Calculated properties

Calculations on gaseous Al(GeH3)Cl2 (name: dichloro(germyl)aluminium) with ωB97M-V without VV10//ωB97X-D3(BJ) yield an electric dipole moment of 1.33 D.
Calculations on gaseous SnH(NMe2)3 with PBE0-D3(BJ) yield an electric dipole moment of 0.43 D, a highest occupied molecular orbital (HOMO) energy of -5.73 eV, a calculated E<sub>gap</sub> (HOMO-LUMO) of 5.46 eV, an E<sub>ZPE</sub> of 660.1 kJ mol⁻¹, an absolute entropy at 298 K (standard state) of 525 J/(mol K) and a strongest infrared absorption peak, harmonic wavenumber of 2953 cm⁻¹.
With rev-vdW-DF2, we obtain for gaseous Ni(C12H28NP2Te)2 (C12H28NP2Te has SMILES CC(C)P(N=P([Te-])(C(C)C)C(C)C)C(C)C) (from the crystal with space group P-1, 1 formula unit per primitive cell) an electric dipole moment of 0.00 D, a harmonic frequency of the softest vibrational mode of 13 cm⁻¹, a ⟨Ni–Te⟩ of 2.481 Å and a ⟨Ni–P⟩ of 2.247 Å.
With PBE0-D3(BJ), we obtain for gaseous SiI2(CH3)2 a μ of 2.32 D, a highest occupied molecular orbital energy of -7.39 eV, a calculated ΔE<sub>HOMO</sub>-LUMO of 6.45 eV, a ZPVE of 199.9 kJ mol⁻¹ and a standard molar entropy S°_m(298 K) of 396 J/(mol K).
Calculations on the Ca + Ge system (two neutral atoms in free space) (lowest electronic state found, positive if the Ge end is positive) with scalar-relativistic r²SCAN yield a dipole moment function μ(R) at R = 0.5 Å of -1.49 D, a dipole moment function μ(R) at R = 0.6 Å of -2.49 D, a dipole moment function μ(R) at R = 0.7 Å of -2.90 D, a dipole moment function μ(R) at R = 0.8 Å of -3.23 D, a dipole moment function μ(R) at R = 0.9 Å of -5.01 D and a dipole moment function μ(R) at R = 1 Å of -6.07 D.
Calculations on gaseous Hf(MeCp)Me(OMe) (name: methoxo(methyl)(methylcyclopentadienyl)hafnium) with ωB97M-V without VV10//ωB97X-D3(BJ) yield an electric dipole moment of 1.41 D.
Calculations on gaseous Zn2(C9H18NS2)4 (C9H18NS2 has SMILES CCCCN(CCCC)C(=S)[S-]) (from the crystal with space group P21/c, 4 formula units per primitive cell, an ordered model of a disordered crystal) with rev-vdW-DF2 yield an electric dipole moment of 1.81 D and a ⟨Zn–S⟩ of 2.422 Å.
Calculations on gaseous TiCpH(OMe)2 with PBE0-D3(BJ) yield an electric dipole moment of 2.06 D, a highest occupied molecular orbital (HOMO) energy of -7.20 eV, a calculated E<sub>gap</sub> (HOMO-LUMO) of 6.29 eV, an E<sub>ZPE</sub> of 460.7 kJ mol⁻¹, an absolute entropy at 298 K (standard state) of 454 J/(mol K) and a strongest infrared absorption peak, harmonic wavenumber of 1204 cm⁻¹.
With ωB97M-V without VV10//ωB97X-D3(BJ), we obtain for gaseous BH(OH2) (name: aquahydridoboron) (remark: a structure keeps a stray imaginary mode) an electric dipole moment of 5.72 D.
Calculations on the Ga + Ru system (two neutral atoms in free space) (lowest electronic state found, positive if the Ru end is positive) with scalar-relativistic r²SCAN yield a dipole moment function μ(R) at R = 1.3 Å of 1.94 D, a dipole moment function μ(R) at R = 1.4 Å of 1.73 D, a dipole moment function μ(R) at R = 1.5 Å of 1.43 D, a dipole moment function μ(R) at R = 1.6 Å of 1.42 D, a dipole moment function μ(R) at R = 1.8 Å of 1.49 D and a dipole moment function μ(R) at R = 2 Å of 1.51 D.
With PBE0-D3(BJ), we obtain for gaseous Pd(CO)2 an electric dipole moment of 0.56 D, a highest occupied molecular orbital (HOMO) energy of -6.80 eV, a calculated E<sub>gap</sub> (HOMO-LUMO) of 4.64 eV, an E<sub>ZPE</sub> of 38.3 kJ mol⁻¹, an absolute entropy at 298 K (standard state) of 323 J/(mol K) and a strongest infrared absorption peak, harmonic wavenumber of 2147 cm⁻¹.
With scalar-relativistic r²SCAN, we obtain for the Te + W system (two neutral atoms in free space) (lowest electronic state found, positive if the W end is positive) a dipole moment function μ(R) at R = 0.4 Å of 1.64 D, a dipole moment function μ(R) at R = 0.45 Å of 2.65 D, a dipole moment function μ(R) at R = 0.5 Å of 3.87 D, a dipole moment function μ(R) at R = 0.6 Å of -1.34 D, a dipole moment function μ(R) at R = 0.7 Å of -2.38 D and a dipole moment function μ(R) at R = 0.8 Å of -2.53 D.
Calculations on an isolated pair of neutral Li and N atoms (lowest electronic state found, positive if the N end is positive) with scalar-relativistic r²SCAN yield a dipole moment function μ(R) at R = 0.05 Å of -0.09 D, a dipole moment function μ(R) at R = 0.07 Å of -0.19 D, a dipole moment function μ(R) at R = 0.1 Å of -0.39 D, a dipole moment function μ(R) at R = 0.125 Å of -0.56 D, a dipole moment function μ(R) at R = 0.15 Å of -0.74 D and a dipole moment function μ(R) at R = 0.2 Å of -1.07 D.
With ωB97M-V without VV10//ωB97X-D3(BJ), we obtain for gaseous Ti(OiPr)3 (name: triisopropoxotitanium) an electric dipole moment of 1.00 D.
Calculations on gaseous NCO (name: the neutral radical of the isocyanato ligand) with ωB97M-V without VV10//ωB97X-D3(BJ) yield an electric dipole moment of 0.68 D.
With PBE0-D3(BJ), we obtain for gaseous Mg(nPr)2 an electric dipole moment of 0.34 D, a highest occupied molecular orbital (HOMO) energy of -5.85 eV, a calculated E<sub>gap</sub> (HOMO-LUMO) of 5.33 eV, an E<sub>ZPE</sub> of 482.8 kJ mol⁻¹, an absolute entropy at 298 K (standard state) of 425 J/(mol K) and a strongest infrared absorption peak, harmonic wavenumber of 3003 cm⁻¹.
With PBE0-D3(BJ), we obtain for gaseous Sc(acac)3 (acac: acetylacetonate) a μ of 0.05 D, a highest occupied molecular orbital energy of -6.43 eV, a calculated ΔE<sub>HOMO</sub>-LUMO of 5.08 eV, a ZPVE of 887.8 kJ mol⁻¹ and a standard molar entropy S°_m(298 K) of 724 J/(mol K).
With scalar-relativistic r²SCAN, we obtain for the Lu + Au system (two neutral atoms in free space) (lowest electronic state found, positive if the Au end is positive) a dipole moment function μ(R) at R = 1 Å of -5.25 D, a dipole moment function μ(R) at R = 1.1 Å of -5.34 D, a dipole moment function μ(R) at R = 1.2 Å of -5.42 D, a dipole moment function μ(R) at R = 1.3 Å of -5.50 D, a dipole moment function μ(R) at R = 1.4 Å of -2.08 D and a dipole moment function μ(R) at R = 1.5 Å of -2.42 D.
With scalar-relativistic r²SCAN, we obtain for the Be + Zr system (two neutral atoms in free space) (lowest electronic state found, positive if the Zr end is positive) a dipole moment function μ(R) at R = 0.8 Å of 3.58 D, a dipole moment function μ(R) at R = 0.9 Å of 3.98 D, a dipole moment function μ(R) at R = 1 Å of 4.23 D, a dipole moment function μ(R) at R = 1.1 Å of 4.34 D, a dipole moment function μ(R) at R = 1.2 Å of 4.31 D and a dipole moment function μ(R) at R = 1.3 Å of 4.14 D.
Calculations on gaseous BH2(PH3) (name: dihydrido(phosphine)boron) with ωB97M-V without VV10//ωB97X-D3(BJ) yield an electric dipole moment of 3.32 D.
With ωB97X-D3(BJ), we obtain for gaseous AlH2(hfac) (hfac: hexafluoroacetylacetonate) an electric dipole moment of 2.13 D.
With scalar-relativistic r²SCAN, we obtain for the Na + P system (two neutral atoms in free space) (lowest electronic state found, positive if the P end is positive) a dipole moment function μ(R) at R = 0.35 Å of 1.71 D, a dipole moment function μ(R) at R = 0.4 Å of 0.30 D, a dipole moment function μ(R) at R = 0.45 Å of -0.19 D, a dipole moment function μ(R) at R = 0.5 Å of -1.27 D, a dipole moment function μ(R) at R = 0.6 Å of -3.42 D and a dipole moment function μ(R) at R = 0.7 Å of -4.10 D.
Calculations on gaseous RuCl3 with ωB97X-D3(BJ) yield an electric dipole moment of 0.70 D.
With ωB97X-D3(BJ), we obtain for gaseous Ti(CH2SiH2CH2SiH2N(CH3)2)(N(CH3)2)3 an electric dipole moment of 1.88 D.